First-principles data

* TiNbCN (R3m): revPBE DOS near EF (about ±0.2 eV) 0.340 states/eV per atom, average electron speed at the Fermi level 6.355 10⁵ m/s
* Ag₂GaAlS₄ (I4̄), +0.8% (001) biaxial strain: DFT-PBEsol atomic volume 20.9 Å³ per atom
* cubic BaTiO3 (Pm-3m): B3LYP computed Eg^dir 3.680 eV; vs experimental value: band gap 3.41 eV (thermal gap from high-temperature equilibrium conductivity (above 600 C), conductivity minimum vs PO2)
* BaYMn₂O₅ (P4/mmm), -1.2% uniaxial strain parallel to [001]: DFT-PBEsol (remark: not the ground state) a 3.870 Å, cell length c 7.295 Å, theoretical density 6.325 g cm⁻³, average nearest-neighbor distance 2.093 Å, minimum first-shell coordination distance d_min of Mn 1.945 Å, maximum first-shell bond length around manganese 2.022 Å
* InBN₂ (P3m1): DFT (LDA) computed electronic band gap 0.00 eV
* YSc₂N₃ (C2/m), +1% (100) biaxial strain: DFT-PBE maximum first-shell bond length around scandium 2.345 Å, out-of-plane strain normal to (100) -0.435 %
* InGa₃N₄ (Pm), +2% [010] uniaxial strain, lateral dimensions fixed: DFT-PBE average nearest-neighbor distance 1.995 Å, minimum first-shell coordination distance d_min of Ga 1.934 Å, maximum first-shell bond length around gallium 2.036 Å
* ZrTe₂ (Pa3̄): PBE+D3(BJ) atomic volume 29.4 Å³ per atom